First-principles data

Crystal	System	Method	Remark	Quadrupole coupling constant C_Q of ¹¹⁵In [MHz]	Quadrupole asymmetry parameter η
a-InGaZnO4 (cooling rate 3 K/ps)	In atom (bonded to 5 O; to 6 O without the defect; 2.58 Å from the defect) at an O vacancy holding one H (charge +1; as H on metal; the missing O was bonded to 2 In, 1 Ga and 1 Zn; nearest metals Ga at 1.6 Å, Zn at 2.0 Å, In at 2.2 Å, In at 2.6 Å and Zn at 3.3 Å)	r²SCAN	such values missed their lab check, which had only other elements; a learned potential made the glass	-263	0.08